First-principles data

[DFT (r2SCAN)] Ta3C2 in P-3m1: formation energy from the elements = -0.65 eV atom⁻¹
[PET-MAD-S 1.6 (machine-learned potential)] IrCu2 in P-3m1: formation energy from the elements = 0.06 eV atom⁻¹
[hybrid DFT (HSE06)] ZrPt2In in Fm-3m (remark: doubtful: it includes the strain energy of another functional's geometry): formation energy from the elements = -1.00 eV atom⁻¹
[PET-MAD-S 1.6 (machine-learned potential)] Mo3Al2 in P4/mbm: formation energy from the elements = 0.01 eV atom⁻¹
[r2SCAN+SOC] Ba8PdPtP2 in C2/m: formation energy from the elements = -0.77 eV atom⁻¹
[DFT (r2SCAN)] B4NP3 in P3m1: formation energy from the elements = -0.30 eV atom⁻¹
[optB88-vdW] Ga7N3Sb4 in R3 (remark: doubtful: it includes the strain energy of another functional's geometry): formation energy from the elements = -0.03 eV atom⁻¹
[hybrid DFT (HSE06)] W2Mo in Cmmm (remark: doubtful: it includes the strain energy of another functional's geometry): formation energy from the elements = 0.00 eV atom⁻¹
[r2SCAN+D4] In4NAs3 in Cm: formation energy from the elements = -0.20 eV atom⁻¹
[WC] Ca2LaLu in P4mm: formation energy from the elements = 0.07 eV atom⁻¹
[vdW-DF-cx] LuYTa2O8 in P2: formation energy from the elements = -3.42 eV atom⁻¹
[DFT-PBEsol] SrTlAlTeSe3 in Aem2: formation energy from the elements = -0.89 eV atom⁻¹
[DFT (r2SCAN)] ordered Hf0.5Zr0.5Mo2 in F-43m: formation energy from the elements = -0.15 eV atom⁻¹
[r2SCAN+rVV10] Ru3NiSi2 in P-4m2: formation energy from the elements = -0.20 eV atom⁻¹
[mBEEF] Al2SbBi in I-42d: formation energy from the elements = -0.15 eV atom⁻¹
[r2SCAN+rVV10] LaScPt2Ga2 in P-3m1 (remark: doubtful: it includes the strain energy of another functional's geometry): formation energy from the elements = -1.16 eV atom⁻¹
[DFT-PBEsol] Nb2V3Al in R-3m: formation energy from the elements = -0.13 eV atom⁻¹
[PET-OMat-S (machine-learned potential)] Lu2NS in R3m: formation energy from the elements = -1.84 eV atom⁻¹
[optPBE-vdW] MgMoO4 in Cmcm: formation energy from the elements = -2.56 eV atom⁻¹; vs observed: MgMoO4 (C2/m): formation enthalpy -1400.8 kJ/mol (298 K)
[DFT (r2SCAN)] LaYO2H2 in P-4m2, 1/1 superlattice: formation energy from the elements = -2.43 eV atom⁻¹
[hybrid DFT (HSE06)] SrAl2Y in Fm-3m: formation energy from the elements = -0.21 eV atom⁻¹
[DFT-PBEsol] Bi2TiO5 in Cmc21: formation energy from the elements = -1.97 eV atom⁻¹
[PET-OMAD-S (machine-learned potential)] Y2SiTe in P4/mmm: formation energy from the elements = -1.08 eV atom⁻¹
[OFR2] half-Heusler TiIrAs: formation energy from the elements = -0.91 eV atom⁻¹